Simulation summary

(0 1 0)-oriented orthorhombic lithium gallate surface (No. 33), atoms: as cut, against: ZnO
functional: HSE06, as a correction to r2SCAN
IP (HSE06): 7.24 eV
HSE06 electron affinity: 2.15 eV

(0001)-oriented trigonal MgHfBr6 surface (No. 163)
functional: r2SCAN+rVV10
ionization energy: 7.6 eV

tetragonal PaZnGe2 (No. 123)
functional: r2SCAN
average vacancy-set energy: 1.31 eV

(1 1 0)-oriented monoclinic NbSeBr3 surface (No. 13), slab: large
functional: the study of adsorption in HSE06+D4 (starting from r2SCAN+rVV10's structures)
energy of adsorption of hydrogen from D4-corrected HSE06: 1.18 eV

BaZn2O3 (Cmc21)
functional: r2SCAN+rVV10
theoretical density: 5.93 g/cc
decomposition energy (negative if stable): 6 meV per atom
cohesive energy E_c: 4.42 eV atom⁻¹

orthorhombic Nd3Cu4Ge4 (No. 71)
functional: r2SCAN
theoretical density: 7.86 g/cc
decomposition energy (negative if stable): 15 meV per atom
Fermi-level density of states: 0.21 per eV per atom

tetragonal Ti3Pd2 (No. 123)
functional: r2SCAN
theoretical density: 7.49 g/cc
decomposition energy (negative if stable): 57 meV per atom
cohesive energy E_c: 4.89 eV atom⁻¹
Fermi-level density of states: 0.90 per eV per atom

tetragonal NiCd4Zn3Sn8Sb16 (No. 82)
functional: r2SCAN+rVV10
enthalpy of formation: 0.0 eV atom⁻¹